First-principles data

| crystal | symmetry | system | method | change in cell volume [%] |
|---|---|---|---|---|
| CdInAlO4 | R3m | at 3 GPa | PBE | -1.957 |
| Au2In intermetallic | P63/mmc | at 5 gigapascals | r2SCAN | -3.857 |
| Sr3Ti2ZrO9 | P4/mmm | at 8 GPa | PBE | -4.401 |
| MnAu2 | I4/mmm | at 10 GPa | PBE | -6.351 |
| Ga3N2P | P63mc | at 3 gigapascals | PBEsol | -2.165 |
| lead tin zinc sulfide Pb3Sn2ZnS6 | P4mm | at 1.5 gigapascals | r2SCAN | -3.099 |
| hcp Rh | P63/mmc | at 4.5 GPa | r2SCAN | -1.532 |
| Ti2CN | R-3m | at 2.5 gigapascals | PBEsol | -0.860 |
| ordered In0.2Al0.8Sb | R3m | at 3 gigapascals | r2SCAN | -4.909 |
| SnSbCl | P3m1 | at 6 GPa | PBE+D3(BJ) | -13.03 |
| YVO2Se2 | P-4m2 | at 3 gigapascals | PBE | -7.791 |
| Sb2S2Te | I4/mmm | at 2 GPa | PBEsol | -3.145 |